DFT results

According to r2SCAN+rVV10, LiRbSb<sub>2</sub>Se<sub>4</sub> (Cmcm, No. 63) has an average partial charge on rubidium by Bader partitioning of 0.80 e, an average partial charge on lithium by Bader partitioning of 0.87 e, an average partial charge on antimony by Bader partitioning of 1.04 e and an average partial charge on selenium by Bader partitioning of -0.94 e.